Simulation summary

## Cu3Ga2Pd4 (10-10) surface in P-3m1, film thickness 10.9 Å
PET-OMat-S (machine-learned potential) results
surface energy: 1.4 J/m2

## AlBi2Cd2GaTe2 in Pm
HSE06 hybrid DFT results
calculated band gap: 0.0 eV

## CoGe4Ir in P4/mmm
MACE-MPA-0 (machine-learned potential) results
volume: 16 Å³/atom

## GeTaW in P31m, Ti_Ta, site fraction 1/9
MACE-MPA-0 (machine-learned potential) results
substitution energy: -0.6 eV

## Ga6AlP2As5 in Cm, Si substituting for P (next to 1 Al and 3 Ga), 1 in 6
HSE06 hybrid DFT results
remark: doubtful: it includes the strain energy of another functional's geometry
substitution energy: 2.3 eV

## Ag9Cu in Pmmm, (110) surface, 4.6 Å film
HSE06 hybrid DFT results
remark: doubtful: it includes the strain energy of another functional's geometry
surface energy: 0.8 J/m2

## SSe3SnTa, Bi_Se (next to 1 Sn and 2 Ta) in a sheet, with 8.33% bismuth
AM05 results
remark: doubtful
work function: 5.1 eV

## NiV in Pnma, Au_Ni (11-fold site), site fraction 1/16
DFT (PBEsol) results
density of states within about 0.4 eV of the Fermi level: 1.047 states/eV per atom

## IrRhSr6 in Amm2, neutral Vac_Sr (site 1 of 4), vs. pure elements, 24 atoms/cell
PET-OMAD-S (machine-learned potential) results
defect formation energy: 1.7 eV

## O8SiW3 in C222
r2SCAN meta-GGA results
volume: 11 Å³/atom

## Fe4HfTa in F-43m, neutral Vac_Hf, periodic cell with 24 atoms
HSE06 hybrid DFT results
density of states within about 0.4 eV of the Fermi level: 0.395 states/eV per atom
spin polarisation near the Fermi level: 22.77 %
largest spin moment on one atom: 2.927 μB

## GaInRh3S2 in R-3m
MS2 results
volume: 17 Å³/atom